Simulation summary

Formula, Case, Functional, Remark, Result
hydroxylated anatase TiO2(001) surface (4.7 terminal OH/nm²), "surface Ti atom (bonded to 6 O; 1.5 Å below the adsorbate-free surface's top heavy atom) beside intact adsorbed MoF6, adsorbed at a surface density of 0.78 × 10¹⁴ per cm²", HSE06 ΔSCF on r2SCAN+rVV10 geometries, "its lab check passed, but had no case like this; the real surface's full reconstruction is left out; its calibration, in a metal, may not carry over; at best metastable, as a reacted form is lower; less sure for a transition metal in a compound", "Ti 2p3/2 core-level binding energy (CLBE, from the surface's pre-adsorption vacuum level, aligned to one measured peak) 463.75 eV"
TiN(111) slab capped by a complete layer of NH in place of the next N plane, "surface Ti atom (bonded to 2 N, and to 3 O of the adsorbate; 1.4 Å above the adsorbate-free surface's top heavy atom) beside reacted O3 (split into HO2 (with H from the slab, on Ti) and O (on Ti)), adsorbed at a surface density of 1.08 × 10¹⁴ per cm²", RPBE ΔSCF on r2SCAN+rVV10 geometries, "its lab check passed, but had no case like this; an idealized termination; its calibration, in a metal, may not carry over; other products may be lower", "Ti 2p3/2 core-level binding energy (CLBE, Fermi-level reference, aligned to one measured peak) 455.18 eV"